Crystal  Space group  System  Method  Remark  Result  experimental value
Ti3WO8  P1  -  PBE  -  volume 10 Å³/atom  -
BaSrTi2O6  P4mm  -  PBEsol  -  lattice constant a 3.933 Å; lattice constant c 7.953 Å; density 5.623 g/cm³; mean distance to the nearest neighbour 2.081 Å  -
ZnTe  -  -1% biaxial strain parallel to (001)  HSE06@PBE  -  calculated smallest direct gap 1.929 eV  unstrained ZnTe (cubic, F-43m): band gap 2.26 eV (300 K)
cubic perovskite KNiF3  -  -  PBE+U  -  volume 13 Å³/atom  -
Pb2HfTiO6  P4mm  -  PBE  -  elastic constant C13 73.24 GPa; elastic constant C33 72.63 GPa; elastic constant C44 30.38 GPa; Poisson's ratio (Hill average) 0.305; longitudinal speed of sound in a polycrystal 4.073 km/s; transverse speed of sound in a polycrystal 2.157 km/s  -
NbTiSe3Te  P3m1  -0.75% biaxial strain parallel to (0001)  r2SCAN+rVV10  -  calculated band gap 0.0 eV  -
CdAgCu2  P4/mmm  -  PBE  doubtful: it relaxed to a cell whose proportions differ from the given one's by over 8%  lowest optical phonon at the zone centre (negative if imaginary) 56.08 cm⁻¹  -
Sr3Hf2SnO9  P4/mmm  -  HSE06@PBE  -  calculated band gap 4.3 eV  -
NiPd  P-3m1  -  EAM (force field)  -  lowest optical phonon at the zone centre (negative if imaginary) 65.44 cm⁻¹  -
HfTi3  P-6m2  -  PBEsol  -  formation energy 0.0 eV/atom  -
VSiC2  P3m1  -  PBE  -  density 3.861 g/cm³; mean distance to the nearest neighbour 1.914 Å; lattice constant a 3.114 Å; lattice constant c 15.83 Å; mean distance from the V site to its 4 nearest neighbours 1.965 Å  -
SnWO5  Pm  (001) biaxial strain, ε∥ = +1.6%, ε⊥ = 0  PBE  -  hole mass (harmonic mean over directions) 2.117 m_e  -